Calculated properties

| formula | system | method | result |
|---|---|---|---|
| isolated neutral V–Ge atom pair | lowest-energy state found, separate α and β spatial orbitals | scalar-relativistic r2SCAN | net number of unpaired spins (0.6 Å apart) 1; net number of unpaired spins (0.7 Å apart) 1; net number of unpaired spins (0.8 Å apart) 1; net number of unpaired spins (0.9 Å apart) 1; net number of unpaired spins (1 Å apart) 1; net number of unpaired spins (1.1 Å apart) 3 |
| isolated neutral Ne–La atom pair | lowest-energy state found, separate α and β spatial orbitals | scalar-relativistic r2SCAN | net number of unpaired spins (0.2 Å apart) 1; net number of unpaired spins (0.25 Å apart) 1; net number of unpaired spins (0.3 Å apart) 1; net number of unpaired spins (0.35 Å apart) 1; net number of unpaired spins (0.4 Å apart) 1; net number of unpaired spins (0.45 Å apart) 3 |